First-principles data

crystal, space group, functional, interband ε2 (3 eV), interband ε2 (5 eV)
tetragonal RuYSb2, P4/nmm, DFT-r2SCAN, 9.2, 8.6
tetragonal CuHfP2, P4/nmm, DFT-r2SCAN, 16, 11
ScHfPdPt, F-43m, DFT-r2SCAN, 3.2, 16
PtRh2S4, Fd-3m, DFT-r2SCAN, 14, 7.9